## (111) face of TiN with NH filling all positions of the missing next nitrogen layer, surface Ti atom (bonded to 3 N, and to 2 F of the adsorbate; 1.0 Å above the adsorbate-free surface's top heavy atom) beside reacted XeF2 (split into Xe (with no bond to the surface) and 2 × F (on Ti)), surface concentration Γ = 1.08 nm⁻²
r²SCAN+rVV10 results
remark: an idealized termination; other products may be lower
d_min(Ti–N): 1.90 Å
distance from Ti to its farthest bonded N neighbor: 2.07 Å
shortest surface–adsorbate Ti–F distance: 1.84 Å
d_max(Ti–F) to the adsorbate: 1.85 Å